Computed values

Q: What does AM05 give for NiAs-type manganese antimonide (No. 194)?
A: The DOS within ~0.2 eV of EF is 0.758 states/eV per atom, the mean carrier speed at the Fermi energy is 3.048 10⁵ m/s, the near-EF spin polarization is -27.15 % and the highest spin moment of any atom is 2.874 Bohr magnetons.
In experiments on it, the ordered moment is 3.3 μB (NiAs type, powder, for Mn, 293 K, magnetic form factor extrapolated to zero scattering vector, neutron diffraction).

Task: estimate the GGA-PBEsol result for Mg₃Cd₅ (No. 156) (+3% uniaxial strain along [1-100]).
Answer: DOS within ~0.2 eV of EF 0.365 states/eV per atom and uniaxial stress (tension positive) 0.988 GPa

Task: estimate the GGA-PBEsol result for CuCd₄P₃ (No. 187) (at 1 GPa).
Answer: DOS within ~0.2 eV of EF 0.294 states/eV per atom

Task: estimate the r2SCAN meta-GGA result for CoPt₂Ni (No. 47).
Answer: DOS within ~0.2 eV of EF 0.942 states/eV per atom, mean carrier speed at the Fermi energy 3.591 10⁵ m/s, near-EF spin polarization -63.89 % and highest spin moment of any atom 2.160 Bohr magnetons